Calculations on monoclinic Hf₂GeSiO₈ (P2/m) with TPSS (remark: doubtful: it includes the strain energy of another functional's geometry) yield a formation energy of -2.78 eV/atom. With mTASK, we obtain for trigonal WMo₂O₈ (P3̄m1) a density of states within about 0.4 eV of the Fermi level of 0.259 states/eV per atom. With LDA, we obtain for Ni5PbGe (P4/mmm) a volume of 12.6 Å³/atom. Calculations on Pd3Au2Al (Cmmm) with PBEsol yield a density of states within about 0.4 eV of the Fermi level of 0.301 states/eV per atom. Calculations on cubic CrRu₃ (Pm3̄m) (+2.4% [001] uniaxial strain) with PET-OMat-S (machine-learned potential) yield an energy relative to the unstrained cell of 5.019 meV/atom and a uniaxial stress, positive in tension of 5.286 GPa. With SevenNet-0 (machine-learned potential), we obtain for tetragonal SrNi₂Sn₂ (I4/mmm) (remark: without LO-TO splitting) a highest zone-center phonon of 185 cm-1. With r2SCAN, we obtain for rhombohedral Hg₂BiSbO₆ (R3̄) an onset of strong absorption (10 per μm) of 2.351 eV, a reflectance at 589 nm of 23.70 %, a refractive index at 589 nm of 2.897, a refractive index at 193 nm of 2.127 and an extinction coefficient at 193 nm of 1.129. Calculations on tetragonal Pd₇Cu (I4/mmm) (lattice parameters set to Ag₇Cu values) with r2SCAN yield a bulk modulus of 80 GPa. With RS-DDH, we obtain for orthorhombic SrSnO₃ (Imma) (under biaxial strain of +2% in the (100) plane) an onset of strong absorption (10 per μm) of 4.560 eV, a reflectance at 589 nm of 9.800 %, a refractive index at 589 nm of 1.911, an extinction coefficient at 589 nm of 0.000, a refractive index at 193 nm of 2.064 and an extinction coefficient at 193 nm of 0.291. With LDA, we obtain for Mg2Zn3Te2O3 (P1) a calculated band gap of 0.42 eV. Calculations on tetragonal LuGaSn₂ (P4/nmm) with r2SCAN+rVV10+SOC yield a density of states within about 0.2 eV of the Fermi level of 0.360 states/eV per atom. Calculations on monoclinic Zn₃Hg₅S₈ (Pm) with r2SCAN yield a volume of 23.4 Å³/atom.